crystal & theory & remark & result \\
\hline
La5Si3/GaAs (100) interface & r²SCAN with HSE06 band edges & this method failed its lab check & electron barrier 0.25 eV; hole barrier 0.98 eV \\
Th (100) (Fm-3m) on top of Ge (100) (Fd-3m) & r²SCAN+rVV10 & this method failed a lab check: work of separation & work of separation 2.36 J/m² \\
Zr2Si/Si (111) interface, with segregated Al & r2SCAN & - & interface energy 0.71 J/m² \\
interface of In0.125Al0.875As0.875Sb0.125 with AlGaAs (18.75% Al), (001) orientation, at the in-plane lattice constant of GaAs & HSE06 + spin-orbit coupling & - & electron barrier from the first layer into the second 0.030 eV; hole barrier from the first layer into the second -0.079 eV; computed first layer's gap 1.583 eV; computed second layer's gap 1.534 eV \\